Simulation summary

## WMo (space group Cmmm)
DFT-PBE results
energy of formation: 0.00 eV/atom

## Hg3NF3 (space group Pm-3m)
DFT-PBE results
energy of formation: -0.53 eV/atom

## CsKAgInCl₆ (space group P4/nmm, No. 129)
DFT-PBEsol results
energy of formation: -1.40 eV/atom

## BaHfPCl (space group R3m)
PW91 results
energy of formation: -1.31 eV/atom

## Ga6Se5S (space group Cm)
r²SCAN+D3(BJ) results
energy of formation: -0.70 eV/atom

## ordered In₀.₅Ga₀.₅As₀.₅Sb₀.₅ (space group Pmm2, No. 25)
DFT-r2SCAN results
energy of formation: -0.28 eV/atom

## titanium platinum nickel silicide TiPtNi₂Si₈ (space group Cmmm, No. 65)
DFT-r2SCAN results
remark: doubtful: it includes the strain energy of another functional's geometry
energy of formation: -0.26 eV/atom

## Gd-Hg-Tl compound GdHgTl (space group P6₃/mmc, No. 194)
DFT-PBE results
energy of formation: -0.32 eV/atom